Simulation summary

formula  space group  case  theory  remark  result
ordered Hf0.5Ti0.5VO4  -  (100)-oriented slab, about 10 Å thick (on the ordered crystal's own axes), with Se for the outermost O  r²SCAN  -  net magnetization 0.22 Bohr magnetons per atom
Cu2RhSe4  P2/m  (001) surface, 5.7 Å film  r²SCAN  -  E_surf 0.54 J m⁻²
BaCaCdAsBi(100)  Cmc2_1, no. 36  4.6 Å film  SG4  -  ionization potential (IP) 2.81 eV
Sc4NiCu2Ga  R-3m  (11-20) surface, 4.5 Å film  r2SCAN+rVV10  -  E_vac − EF 3.59 eV
Pd5Ni2(100)  I4/mmm, no. 139  5.4 Å film  PBEsol  doubtful: the cells may differ in a second way, such as a distortion that only some of them made, so their differences needn't come from the stated change  net magnetization 0.41 Bohr magnetons per atom
Pt2CuAl  I4/mmm, no. 139  -  MACE-MPA-0 (machine-learned potential)  -  bulk modulus B 197 GPa
anti-post-perovskite V3PN(110)  -  8.8 Å film  HSE06  -  DOS within ~0.2 eV of EF 0.523 states/eV per atom
Au7CdInGa2  C2, no. 5  -  SevenNet-0 (machine-learned potential)  doubtful: the cell and its end members may not have kept one structure  Au7In2Ga2–Au7Cd2Ga2 mixing energy (C2/m endmembers as reference) -1.802 meV/atom
YCu4Zn2(100)  I4/mmm, no. 139  9.5 Å film  HSE06  doubtful  DOS within ~0.2 eV of EF 0.303 states/eV per atom
ordered In0.1Ga0.1Al0.8As0.4Sb0.6  Pm, no. 6  -  PET-MAD-S 1.6 (machine-learned potential)  -  formation energy -0.35 eV/atom
CoNi5Ga2  I4/mmm, no. 139  -  PBEsol  -  θD^el 445.4 K
Ru5Pt4(001)  I4/mmm, no. 139  5.7 Å film  r²SCAN  -  E_surf 2.83 J m⁻²
InGeGaTe3(11-20)  P3m1, no. 156  4.2 Å film  PBEsol  -  E_vac − E_CBM 4.43 eV
Sc2AsTe(11-20)  P6_3/mmc, no. 194  5.9 Å film  PBEsol  -  E_surf 1.23 J m⁻²
CdS  P1  neutral Cd vacancy (site 6 of 6), 36-atom cell, Cd-rich  PBEsol  -  formation energy 4.09 eV
Sr2Ag4ZnAl3  P-4m2, no. 115  Al-site Ge (4-fold site), 1 in 12  r²SCAN  -  unit-cell parameter a 4.567 Å; cell length c 10.54 Å; mean dopant-site bond length (CN = 4) 2.652 Å; ΔV_atom/V_atom -0.129 %
ordered In0.5Al0.5Se  R3m, no. 160  neutral Se vacancy (site 2 of 2), 28-atom cell, from the pure elements  HSE06  doubtful: it includes the strain energy of another functional's geometry  formation energy 2.36 eV
LaCu2Sb2  Cmme, no. 67  Sb-site Pb (4-fold site), 1 in 12  r²SCAN  -  DOS within ~0.4 eV of EF 0.264 states/eV per atom
MnBi2FeO6  R-3, no. 148  -  r²SCAN  -  volume 11.9 Å³/atom
Co4Pt4Ni  I4/mmm  (100) surface, 7.9 Å film  PBEsol+SOC  -  E_surf 2.55 J m⁻²
Th2NSbO  I-4m2, no. 119  -  PBEsol  -  directional harmonic mean hole mass ⟨1/mh*⟩⁻¹ 0.279 m₀; isotropic shear modulus μ (Hill approximation) 49.41 GPa; isotropic Young's modulus in the Voigt–Reuss–Hill (VRH) scheme 128.2 GPa; elastic constant C11 221.1 GPa; elastic constant C12 55.31 GPa
anorpiment (As2S3)  -  S-site Sb (site 5 of 6), 1 in 24  r2SCAN+D3(BJ)-ATM  -  total spin moment ms of the cell 1 μ_B; largest atomic spin magnetic moment 0.384 μ_B
TiRh2Al  I4/mmm, no. 139  neutral Ti vacancy, 32-atom cell, from the pure elements  HSE06  doubtful: it includes the strain energy of another functional's geometry  formation energy 3.33 eV
LaGa3  P6_3/mmc, no. 194  neutral La vacancy, 24-atom cell  r²SCAN  -  DOS within ~0.4 eV of EF 0.395 states/eV per atom